Computed values

Ag3VSe2S2 (Cmm2), mobile electrons
functional: HSE06 + spin-orbit coupling
remark: The electrons are so heavy that they may hop rather than move in bands, which the calculation assumes
Seebeck coefficient α for a doping density of 1e+18/cm³ at 900 K: -849 uV/K
Seebeck coefficient α for a doping density of 1e+19/cm³ at 900 K: -673 uV/K
Seebeck coefficient α for a doping density of 1e+20/cm³ at 900 K: -474 uV/K
Seebeck coefficient α for a doping density of 1e+21/cm³ at 900 K: -275 uV/K